At the r2SCAN level, Si2Zr [No. 62] shows a mean phonon frequency (Zr) of 185 cm-1 and a mean phonon frequency (Si) of 287 cm-1.
At the r2SCAN level, BaO9TeW2 [No. 4] shows a mean phonon frequency (Ba) of 82 cm-1, a mean phonon frequency (W) of 188 cm-1, a mean phonon frequency (Te) of 181 cm-1 and a mean phonon frequency (O) of 457 cm-1.
According to r2SCAN, Ga2O5Zn2 [No. 160] has a mean phonon frequency (Zn) of 194 cm-1, a mean phonon frequency (Ga) of 226 cm-1 and a mean phonon frequency (O) of 467 cm-1.
At the r2SCAN level, AgCu2RuF8 [P-1] shows a mean phonon frequency (Ag) of 93 cm-1, a mean phonon frequency (Cu) of 179 cm-1, a mean phonon frequency (Ru) of 249 cm-1 and a mean phonon frequency (F) of 284 cm-1.
According to r2SCAN, Bi2CuO4 [No. 130] has a mean phonon frequency (Bi) of 107 cm-1, a mean phonon frequency (Cu) of 222 cm-1 and a mean phonon frequency (O) of 388 cm-1.
At the r2SCAN+U level, orthorhombic MnNdO3 shows a mean phonon frequency of 323 cm-1, a Debye temperature of the mean phonon frequency of 619 K, a widest phonon gap of 0 cm-1, a zero point energy of 60.1 meV/atom and an isochoric specific heat at 298 K of 0.404 J/(g K).
According to r2SCAN, Ce2MnN3 [No. 71] has a mean phonon frequency (Ce) of 148 cm-1, a mean phonon frequency (Mn) of 267 cm-1 and a mean phonon frequency (N) of 405 cm-1.
At the r2SCAN level, MgSiSr [No. 62] shows a mean phonon frequency of 177 cm-1, a Debye temperature of the mean phonon frequency of 340 K, a widest phonon gap of 16 cm-1, a zero point energy of 33.0 meV/atom and an isochoric specific heat at 298 K of 0.499 J/(g K).
At the r2SCAN+rVV10 level, Br3CsEu [No. 62] shows a mean phonon frequency (Cs) of 48 cm-1, a mean phonon frequency (Eu) of 89 cm-1 and a mean phonon frequency (Br) of 81 cm-1.
According to r2SCAN, antiperovskite CSnY3 has a mean phonon frequency (Y) of 143 cm-1, a mean phonon frequency (Sn) of 98 cm-1 and a mean phonon frequency (C) of 442 cm-1.
At the r2SCAN+rVV10 level, SSb2Te2 [No. 166] shows a mean phonon frequency of 105 cm-1, a Debye temperature of the mean phonon frequency of 202 K, a widest phonon gap of 0 cm-1, a zero point energy of 19.5 meV/atom and an isochoric specific heat at 298 K of 0.229 J/(g K).
At the r2SCAN+rVV10 level, Ag3CsHo2Te5 [No. 63] shows a mean phonon frequency (Cs) of 61 cm-1, a mean phonon frequency (Ag) of 77 cm-1, a mean phonon frequency (Ho) of 85 cm-1 and a mean phonon frequency (Te) of 104 cm-1.
At the r2SCAN level, B3F12La [No. 176] shows a mean phonon frequency (La) of 138 cm-1, a mean phonon frequency (B) of 895 cm-1 and a mean phonon frequency (F) of 349 cm-1.
According to r2SCAN+rVV10, vacancy-ordered double perovskite Cl6Cs2Zr has a mean phonon frequency (Cs) of 55 cm-1, a mean phonon frequency (Zr) of 179 cm-1 and a mean phonon frequency (Cl) of 161 cm-1.
According to r2SCAN, Ca4GeS5 [No. 79] has a mean phonon frequency (Ca) of 184 cm-1, a mean phonon frequency (Ge) of 100 cm-1 and a mean phonon frequency (S) of 207 cm-1.
According to r2SCAN, BiScO3 [C2/c] has a mean phonon frequency (Bi) of 103 cm-1, a mean phonon frequency (Sc) of 279 cm-1 and a mean phonon frequency (O) of 384 cm-1.
At the r2SCAN level, In3Rh [No. 136] shows a mean phonon frequency (Rh) of 156 cm-1 and a mean phonon frequency (In) of 102 cm-1.
According to r2SCAN, γ0-Li2O4SiZn has a mean phonon frequency (Li) of 422 cm-1, a mean phonon frequency (Zn) of 190 cm-1, a mean phonon frequency (Si) of 584 cm-1 and a mean phonon frequency (O) of 494 cm-1.
According to r2SCAN, CaMg5S6 [No. 12] has a mean phonon frequency (Ca) of 210 cm-1, a mean phonon frequency (Mg) of 214 cm-1 and a mean phonon frequency (S) of 228 cm-1.
According to r2SCAN, AgF6Ta [No. 163] has a mean phonon frequency (Ag) of 78 cm-1, a mean phonon frequency (Ta) of 170 cm-1 and a mean phonon frequency (F) of 295 cm-1.
At the r2SCAN+rVV10 level, orthorhombic P2Si [No. 55] shows a mean phonon frequency (Si) of 356 cm-1 and a mean phonon frequency (P) of 294 cm-1.
At the r2SCAN level, Ba2Ga2MgP4 [No. 12] shows a mean phonon frequency (Ba) of 80 cm-1, a mean phonon frequency (Mg) of 185 cm-1, a mean phonon frequency (Ga) of 158 cm-1 and a mean phonon frequency (P) of 235 cm-1.
According to r2SCAN, MgAlF5·2H2O [Imma] has a mean phonon frequency (Mg) of 338 cm-1, a mean phonon frequency (Al) of 459 cm-1, a mean phonon frequency (O) of 399 cm-1, a mean phonon frequency (H) of 1682 cm-1 and a mean phonon frequency (F) of 331 cm-1.
According to r2SCAN, Ca5N2S2 [No. 12] has a mean phonon frequency (Ca) of 197 cm-1, a mean phonon frequency (N) of 362 cm-1 and a mean phonon frequency (S) of 213 cm-1.
According to r2SCAN, ZnAlF5·2H2O [Imma] has a mean phonon frequency (Zn) of 179 cm-1, a mean phonon frequency (Al) of 456 cm-1, a mean phonon frequency (O) of 402 cm-1, a mean phonon frequency (H) of 1673 cm-1 and a mean phonon frequency (F) of 322 cm-1.
At the r2SCAN+rVV10 level, Ba3OS2 [No. 164] shows a mean phonon frequency (Ba) of 89 cm-1, a mean phonon frequency (O) of 184 cm-1 and a mean phonon frequency (S) of 190 cm-1.
At the r2SCAN+U level, CaF8Mg2V [No. 65] shows a mean phonon frequency (Ca) of 252 cm-1, a mean phonon frequency (Mg) of 331 cm-1, a mean phonon frequency (V) of 263 cm-1 and a mean phonon frequency (F) of 291 cm-1.
At the r2SCAN level, SrNi2P2 [I4/mmm] shows a mean phonon frequency (Sr) of 113 cm-1, a mean phonon frequency (Ni) of 168 cm-1 and a mean phonon frequency (P) of 272 cm-1.
At the r2SCAN level, CoGaMnTa [No. 216] shows a mean phonon frequency (Ta) of 152 cm-1, a mean phonon frequency (Mn) of 264 cm-1, a mean phonon frequency (Co) of 229 cm-1 and a mean phonon frequency (Ga) of 197 cm-1.
At the r2SCAN+rVV10 level, I5Rb6 [No. 12] shows a mean phonon frequency (Rb) of 62 cm-1 and a mean phonon frequency (I) of 53 cm-1.
At the r2SCAN level, CuLuO3 [No. 62] shows a mean phonon frequency (Lu) of 127 cm-1, a mean phonon frequency (Cu) of 277 cm-1 and a mean phonon frequency (O) of 438 cm-1.
According to r2SCAN+U, Cl8CrLi5 [No. 65] has a mean phonon frequency (Li) of 244 cm-1, a mean phonon frequency (Cr) of 248 cm-1 and a mean phonon frequency (Cl) of 170 cm-1.